Crystal, Space group, Case, Method, Remark, "Change in relaxed cleavage energy per hafnium atom (energy of segregation from the crystal to the cleaved surface, negative means embrittlement) [eV]", "Change in relaxed work of separation ΔW_sep/W_sep,0 relative to the pure crystal [%]", Relaxed cleavage energy (sum over both faces) [J m-2]
CoSi2, Fm-3m, "(111) cleavage through a layer of substitutional Hf on Co sites, fluorite-type structure, 2.05 Hf per nm² (1 per 4 primitive surface cells), charge-neutral cell, cleaved between atomic planes 1.53 Å apart, Si-terminated on both sides", RPBE on rescaled r2SCAN geometries, not checked against measurements, -1.43, -17.4, 2.17